formula & system & theory & remark & result \\
\hline
bulk CdTe (F-43m) in which 3.12% of the tellurium sites are occupied by phosphorus (impurity density 4.5×10²⁰ cm⁻³) & periodic array of neutral dopants, at the undoped r2SCAN+rVV10 lattice, no spin-orbit coupling & r²SCAN & not checked against measurements & Ω$_{cell}$ × rms hole–dopant matrix element M$_{kk}$′ for k and k′ 0.48 Å⁻¹ apart at 0.18 eV from the band edge 47 eV Å³ \\
heavily sodium-doped ZnTe (F-43m, 1.1×10²¹ dopant atoms/cm³ on 6.25% of the zinc sites) & periodic array of neutral dopants, at the undoped r2SCAN+rVV10 lattice, no spin-orbit coupling & r²SCAN & not checked against measurements & Ω$_{cell}$ × rms hole–dopant matrix element M$_{kk}$′ for k and k′ 0.73 Å⁻¹ apart at 0.23 eV from the band edge 65 eV Å³ \\
P-4m2 Si$_3$Ge doped with 1.5×10²¹ cm⁻³ Tl (12.5% of the Ge sites) & ordered alloy, periodic array of neutral dopants, at the undoped r2SCAN lattice, no spin-orbit coupling & LAK on r2SCAN geometries & not checked against measurements & Ω$_{cell}$ × rms hole–dopant matrix element M$_{kk}$′ for k and k′ 0.81 Å⁻¹ apart at 0.34 eV from the band edge 180 eV Å³ \\
Mg-doped InAlP$_2$ (P-4m2, 6.25% of In sites substituted, 6.8×10²⁰ cm⁻³) & ordered alloy, periodic array of neutral dopants, at the undoped r2SCAN lattice, no spin-orbit coupling & HSE06 on r2SCAN geometries & not checked against measurements & Ω$_{cell}$ × rms hole–dopant matrix element M$_{kk}$′ for k and k′ 0.55 Å⁻¹ apart at 0.19 eV from the band edge 35 eV Å³ \\
R3m γ-InSe with 2% As_Se (As concentration 3.4×10²⁰ cm⁻³) & bulk layered crystal, periodic array of neutral dopants, site beside 3 In (in its layer's lower half, along z), at the undoped r2SCAN+rVV10 lattice, site symmetry 3m, no spin-orbit coupling & LAK on r2SCAN+rVV10 geometries & not checked against measurements; another form is close in energy, and other methods may prefer it & Ω$_{cell}$ × rms hole–dopant matrix element M$_{kk}$′ for k and k′ 0.62 Å⁻¹ apart at 0.27 eV from the band edge 260 eV Å³ \\
P-4m2 GaAlAs$_2$ doped with 1.4×10²¹ cm⁻³ Zn (12.5% of the Al sites) & ordered alloy, periodic array of neutral dopants, at the undoped r2SCAN lattice, no spin-orbit coupling & TASK on r2SCAN geometries & not checked against measurements & Ω$_{cell}$ × rms hole–dopant matrix element M$_{kk}$′ for k and k′ 0.78 Å⁻¹ apart at 0.23 eV from the band edge 86 eV Å³ \\
R3m γ-InSe with 3.12% P_Se (P concentration 5.3×10²⁰ cm⁻³) & bulk layered crystal, periodic array of neutral dopants, site beside 3 In (in its layer's lower half, along z), at the undoped r2SCAN+rVV10 lattice, site symmetry 3m, no spin-orbit coupling & TASK on r2SCAN+rVV10 geometries & not checked against measurements; another form is close in energy, and other methods may prefer it & Ω$_{cell}$ × rms hole–dopant matrix element M$_{kk}$′ for k and k′ 0.52 Å⁻¹ apart at 0.36 eV from the band edge 220 eV Å³ \\